Nb3S2 in I4/mmm was studied in LDA, where its ρ_calc equals 7.15 g/cc, its E_hull (compound itself excluded from the hull) equals 115 meV per atom and its total density of states (TDOS) at EF equals 0.49 per eV per atom. Within r2SCAN, trigonal Zr₆O in P-31m is found to have a ρ_calc of 6.53 g/cc, an E_hull (compound itself excluded from the hull) of 15 meV per atom, a cohesive energy (E_coh) of 6.14 eV per atom and a total density of states (TDOS) at EF of 0.57 per eV per atom. Within r2SCAN, chalcopyrite ZnSnP2 in I-42d is found to have a ρ_calc of 4.52 g/cc, an E_hull (compound itself excluded from the hull) of -26 meV per atom and a cohesive energy (E_coh) of 3.14 eV per atom. Measurements on it find a density of 4.53 g/cm³ (chalcopyrite, from lattice constants). Within r2SCAN, cubic Ag₂₆HgF₂₇ in Fm-3m is found to have a ρ_calc of 7.24 g/cc, an E_hull (compound itself excluded from the hull) of 27 meV per atom, a cohesive energy (E_coh) of 2.96 eV per atom and a total density of states (TDOS) at EF of 0.04 per eV per atom.